According to DFT-r2SCAN, ZnCdSe2 [P3m1] (1 + 1 superlattice) has a highest zone-centre vibration of the computed cell of 208.2 cm⁻¹.

At the MACE-MPA-0 (machine-learned potential) level, RbK2ScCl6 [R-3] shows a volume of 33.3 Å³ per atom.